Simulation summary

When tetragonal KLiHfF6 (P4_2/mmc, no. 131) is calculated with PBE, the mean atomic volume is 15.8 Å³/atom.
When tetragonal Fe5Al4 (I4/mmm, no. 139) is calculated with r²SCAN, the mean atomic volume is 12.7 Å³/atom.
We ran r²SCAN on trigonal LiLuGe2O6 (P312, no. 149) and found that its mean atomic volume is 10.2 Å³/atom.
When BaLaTi2O6 (Fm-3m) is calculated with PBE, the mean atomic volume is 12.7 Å³/atom.